Calculated properties

With HSE06, we obtain for Pt₂HfSr (P4/mmm, #123) a lowest zone-center optical phonon frequency (negative if imaginary) of 69.35 1/cm.
Calculations on Cu3TaTe4 (P-43m) with r2SCAN yield a lowest zone-center optical phonon frequency (negative if imaginary) of 65.08 1/cm, an average lattice thermal conductivity at 300 K of 4.513 W/(m K) and an isotropic average of the lattice thermal conductivity tensor at 300 K in the absence of isotopic disorder of 4.569 W/(m K).
Calculations on CuAu-ordered InCuS₂ (P4̄m2, #115) (+1% (001) biaxial strain, out-of-plane dimension fixed) with LDA yield a lowest zone-center optical phonon frequency (negative if imaginary) of 68.77 1/cm.
With PBEsol, we obtain for Bi₄Rh₄Se₃S (R3, #146) (uniaxial [112̄0] strain of -0.8%) a lowest zone-center optical phonon frequency (negative if imaginary) of 75.46 1/cm.
Calculations on CrB-type YSi ((100) in-plane biaxial strain of +3%) with PBEsol yield a lowest zone-center optical phonon frequency (negative if imaginary) of 146.4 1/cm.
Calculations on marcasite-type RuN₂ (at 9 gigapascals) with PBEsol yield a lowest zone-center optical phonon frequency (negative if imaginary) of 201.8 1/cm.
With r2SCAN, we obtain for ZrGeO4 (I41/a) (+0.8% biaxial strain in the (100) plane) a lowest zone-center optical phonon frequency (negative if imaginary) of 168.0 1/cm.
Calculations on In3Ga5Se5S3 (P3m1) (at 3 GPa) with HSE06+D3(BJ) yield a lowest zone-center optical phonon frequency (negative if imaginary) of 20.90 1/cm.
With SevenNet-0 (machine-learned potential), we obtain for InHf₄MgC₂ (P6̄m2, #187) a lowest zone-center optical phonon frequency (negative if imaginary) of 27.42 1/cm.
Calculations on LiNbO3-type TiZnO₃ (R3c, #161) ((0001) in-plane biaxial strain of +1.5%) with PBEsol yield a lowest zone-center optical phonon frequency (negative if imaginary) of 116.2 1/cm, a mean high-frequency relative permittivity of 6.202, a zero-frequency electronic refractive index (directional average) of 2.490 and a ne − no of -0.189.
With PBEsol, we obtain for HgCd₄SeTe₄ (I4̄m2, #119) a lowest zone-center optical phonon frequency (negative if imaginary) of 22.40 1/cm.
With SevenNet-l3i5 (machine-learned potential), we obtain for AgTaF6 (R-3m) a lowest zone-center optical phonon frequency (negative if imaginary) of -29.12 1/cm.
With HSE06, we obtain for PbTl₂I₄ (C2/m, #12) a lowest zone-center optical phonon frequency (negative if imaginary) of 20.24 1/cm.
With GFN1-xTB (tight binding), we obtain for Sn₅Si₃ (Amm2, #38) a lowest zone-center optical phonon frequency (negative if imaginary) of -30.11 1/cm.
With PBEsol, we obtain for K2CdGeO4 (I-4) a lowest zone-center optical phonon frequency (negative if imaginary) of 77.19 1/cm, a mean high-frequency relative permittivity of 3.295, a zero-frequency electronic refractive index (directional average) of 1.815 and a ne − no of -0.029.
With PBEsol, we obtain for Hf3TiC2Ge2 (P3m1) a lowest zone-center optical phonon frequency (negative if imaginary) of 65.31 1/cm, a phonon-limited basal-plane resistivity at 300 K of 19.77 μΩ·cm, a phonon-limited resistivity along the c axis at 300 K of 26.44 μΩ·cm, a dimensionless electron–phonon coupling λel-ph of 0.400 and an electron mean free path at 300 K of 7.286 nm.
Calculations on LiHfRhGe (F-43m) with PET-MAD-S 1.6 (machine-learned potential) yield a lowest zone-center optical phonon frequency (negative if imaginary) of 158.4 1/cm.
Calculations on HfGa2Al (I4/mmm) with HSE06 yield a lowest zone-center optical phonon frequency (negative if imaginary) of 94.13 1/cm.
Calculations on Cd2SiS4 (I-42m) (+3% uniaxial strain along [100], other dimensions held) with r2SCAN yield a lowest zone-center optical phonon frequency (negative if imaginary) of 61.21 1/cm, a mean high-frequency relative permittivity of 4.805 and a zero-frequency electronic refractive index (directional average) of 2.192.
With rVV10, we obtain for BeZnI3Br (P1) a lowest zone-center optical phonon frequency (negative if imaginary) of 44.02 1/cm.
With SevenNet-l3i5 (machine-learned potential), we obtain for HfNbV2N4 (P3m1) (remark: doubtful: it relaxed to a cell whose proportions differ from the given one's by over 8%) a lowest zone-center optical phonon frequency (negative if imaginary) of 65.73 1/cm.
With PBEsol, we obtain for Zn₄HfAl (P6/mmm, #191) (remark: doubtful: two programs disagree under PBEsol) a lowest zone-center optical phonon frequency (negative if imaginary) of 92.65 1/cm.
Calculations on NaCsGe₂F₆ (Pm, #6) with r2SCAN yield a lowest zone-center optical phonon frequency (negative if imaginary) of 32.19 1/cm.
Calculations on SnI₃ (C2/m, #12) with r2SCAN+D3(BJ) yield a lowest zone-center optical phonon frequency (negative if imaginary) of 17.30 1/cm.